Computed values

Calculations on HfZr3O8 (space group P-42m) with HSE06@PBE yield a calculated widest band gap in the vicinity of the Fermi level of 6.173 eV and a calculated electronic gap between occupied and empty levels of 6.173 eV. Calculations on rock-salt YBi(001) surface (space group Fm-3m) (film thickness 15.8 Å) with DFT-PBE yield a surface energy of 0.47 J m-2. With DFT-PBE, we obtain for Al6SbP2As3 (space group Cm) (remark: doubtful) a harmonic mean of the directional hole effective masses of 0.273 mₑ. With DFT (LDA), we obtain for TiVO4(010) surface (space group Cmmm) (film thickness 12.9 Å) a surface energy of 0.63 J m-2. Calculations on cinnabar HgTe (space group P3121) with PBEsol+D3(BJ) (remark: doubtful: it includes the strain energy of another functional's geometry) yield a formation energy per atom of 0.04 eV per atom. As measured, HgTe (F-43m) has a formation enthalpy of -7.6 kcal/mol, or -0.165 eV/atom (298 K). Calculations on a two-dimensional structure of GeSb2Se4 (space group R3m) (number of layers: 2) with DFT (LDA) (remark: doubtful) yield a WF of 5.62 eV. Calculations on WGeSi (space group I4mm) with DFT-PBE yield a lattice parameter a of 3.286 Å, a c-axis length of 8.080 Å, a density of 10.83 g/cm³, a mean nearest-neighbour distance of 2.646 Å and a shortest interatomic distance of 2.643 Å. Calculations on RuCo3Si4 (space group R3) with DFT-PBEsol yield a lattice parameter a of 6.319 Å and a c-axis length of 7.797 Å. Calculations on W substituting for Re in Re2RuB2 (space group P4/mbm) (12.5% W) with DFT-PBEsol yield a mean density of states in a window of roughly ±0.4 eV centred on EF of 0.575 states/eV per atom. Calculations on Fe2Ni3(10-11) surface (space group R-3m) (film thickness 4.3 Å) with DFT-PBEsol yield a mean nearest-neighbour distance of 2.315 Å, a film thickness measured between the outermost atomic centers of 3.494 Å and a shortest interatomic distance of 2.279 Å. With DFT-r2SCAN, we obtain for ScAlN2(110) surface (space group P4/mmm) (film thickness 12.9 Å) an IP of 3.75 eV. With DFT-PBEsol, we obtain for Pt3CuAl4 (space group R3) a lattice parameter a of 6.845 Å and a c-axis length of 8.387 Å. With HSE06@PBE, we obtain for InGaAlP3(11-20) surface (space group P3m1) (film thickness 4.0 Å) a calculated band gap Eg of 2.75 eV. Calculations on Hf6CN5 (space group P2/m) with revTPSS yield a mean density of states in a window of roughly ±0.4 eV centred on EF of 0.271 states/eV per atom. Calculations on a two-dimensional structure of GeP (space group C2/m) (layer number N = 1) with PBE+D3(BJ) yield an electron affinity of 3.96 eV. With DFT-PBE, we obtain for the (110) surface of chalcopyrite CdGeP2 (space group I-42d) (4.0 Å film) a calculated band gap Eg of 1.27 eV. Experiment gives bulk CdGeP2 (chalcopyrite, I-42d) a band gap of 1.72 eV (298 K, direct).